Simulation summary

* bare (0001)-oriented ruthenium surface, Hf atom (bonded to 4 N, and to 2 Ru of the surface) of intact adsorbed Hf(NEtMe)4, surface coverage 0.63 nm⁻²: r2SCAN+rVV10 shortest bond length Hf-N 2.09 Å, longest bond length Hf-N 2.17 Å, shortest bond length Hf-Ru (to the surface) 2.83 Å, longest bond length Hf-Ru (to the surface) 2.89 Å, height above the adsorbate-free surface's top heavy atom 2.5 Å
* α-SiO₂(0001) (quartz) with 9.7 geminal Si–OH groups per nm², Hf atom (in C11H25HfN3; bonded to 3 N and 5 C, and to O of the surface) of reacted HfCp(NMe2)3 (turned into C11H25HfN3 (with H2 from the slab, on O)), surface coverage 0.70 nm⁻²: r2SCAN+rVV10 (remark: other products may be lower) shortest bond length Hf-N 2.07 Å, longest bond length Hf-N 2.39 Å, shortest bond length Hf-C 2.48 Å, longest bond length Hf-C 2.52 Å, bond length Hf-O (to the surface) 2.02 Å, height above the adsorbate-free surface's top heavy atom 2.4 Å
* bare (-111) surface of monoclinic HfO₂, Hf atom (bonded to 3 N and 5 C, and to 2 O of the surface) of intact adsorbed HfCp(NMe2)3, surface coverage 0.76 nm⁻²: r2SCAN+rVV10 shortest bond length Hf-N 2.11 Å, longest bond length Hf-N 2.34 Å, shortest bond length Hf-C 2.52 Å, longest bond length Hf-C 2.62 Å, shortest bond length Hf-O (to the surface) 2.16 Å, longest bond length Hf-O (to the surface) 2.52 Å